Simulation summary

harmonic transition-state theory on optB88-vdW//rev-vdW-DF2 run on Si2H6* → SiH3SiH2* + H* on Ni/Si-terminated NiSi(111) with 2.6 preadsorbed PF3 per nm², slab cell with a surface area of 1.16 nm² (remark: the same calculation in rev-vdW-DF2 missed its lab check on clean surfaces' barriers; the layer rearranges into a higher form than its reference, and a lower one may exist) finished: log10 k_fwd (s⁻¹) at 200 °C = 6.4, log10 k_fwd (s⁻¹) at 300 °C = 7.4, log10 k_fwd (s⁻¹) at 400 °C = 8.0, log10 of the backward rate constant in site⁻¹ s⁻¹ at 300 °C and unit coverages = -2.0